formula & space group & method & result \\
\hline
monoclinic Au$_{7}$Sn & C2/m & DFT (r2SCAN) & electron occupation of the 5d subshell per gold atom 9.7; mean energy of the filled gold 5d states measured from the Fermi level -4.44 eV; electron occupation of the 5s subshell per tin atom 1.7; mean energy of the filled tin 5s states measured from the Fermi level -7.31 eV; electron occupation of the 5p subshell per tin atom 2.8; mean energy of the filled tin 5p states measured from the Fermi level -4.39 eV \\
monoclinic C$_{6}$H$_{3}$FeN$_{2}$O$_{5}$ & C2/c & r²SCAN+rVV10 & splitting between the top valence band and the next same-spin band 0.00 eV \\
tetragonal SrAc$_{2}$Se$_{4}$ & I$\bar{4}$2d & r²SCAN+rVV10 & formation energy -2.41 eV/atom \\
triclinic V$_{7}$Sb$_{3}$O$_{24}$ & P1 & r²SCAN+U & B/G ratio 1.17; longitudinal wave velocity 4.58 km/s; transverse sound velocity 2.89 km/s; average sound velocity 3.18 km/s; Debye temperature θ$_{D}$ 378 K; theoretical minimum κ$_{L}$ 0.92 W/m·K \\
tetragonal Sc$_{2}$Mg$_{3}$Ru & P4/mmm & DFT (r2SCAN) & interband contribution to ε$_{2}$ at 0.5 eV 51; interband contribution to ε$_{2}$ at 0.75 eV 44; interband contribution to ε$_{2}$ at 1 eV 36; interband contribution to ε$_{2}$ at 1.25 eV 44; interband contribution to ε$_{2}$ at 1.5 eV 33; interband contribution to ε$_{2}$ at 2 eV 20 \\
trigonal Ti$_{3}$VIn$_{2}$N$_{2}$ & P3m1 & DFT (r2SCAN) & resistivity–mean free path product along the worst axis 56.3 ×10⁻¹⁶ Ω m² \\
tetragonal Y$_{2}$Pd$_{2}$Pt$_{4}$B & I4/mmm & DFT (r2SCAN) & plasma frequency 3.40 eV; rms band velocity at the Fermi level 4.03 ×10⁵ m/s; resistivity–mean free path product (ρλ) 19.8 ×10⁻¹⁶ Ω m²; lowest Drude plasma frequency 3.21 eV; largest principal value of ω$_{p}$ 3.73 eV; product of bulk resistivity and mean free path (ρ$_{0λ}$) along the optimal axis 18.2 ×10⁻¹⁶ Ω m² \\
cubic TaNb$_{6}$Bi & Pm$\bar{3}$ & DFT (r2SCAN) & electron occupation of the 6p subshell per bismuth atom 3.3; mean energy of the filled bismuth 6p states measured from the Fermi level -4.26 eV \\
FrFe2Br8 & C2/m & r²SCAN+U+rVV10 & N(E$_{F}$) including spin-orbit coupling 0.15 per eV per atom \\
ScGaS2 & P63/mmc & DFT (r2SCAN) & hole effective mass m$_{h}$* in the (001) plane 0.38 m_e; hole mass parallel to the c-axis 0.17 m_e \\
hexagonal Sr$_{2}$Pd$_{12}$Ge$_{7}$ & P$\bar{6}$ & hybrid DFT (HSE06) & calculated energy gap 0.00 eV \\
triclinic C$_{7}$H$_{13}$ClN$_{2}$O & P$\bar{1}$ & r²SCAN+rVV10 & stiffness matrix element C$_{11}$ 18.8 GPa; stiffness matrix element C$_{12}$ 3.7 GPa; stiffness matrix element C$_{13}$ 11.7 GPa; stiffness matrix element C$_{22}$ 32.3 GPa; stiffness matrix element C$_{23}$ 6.3 GPa; stiffness matrix element C$_{33}$ 41.7 GPa \\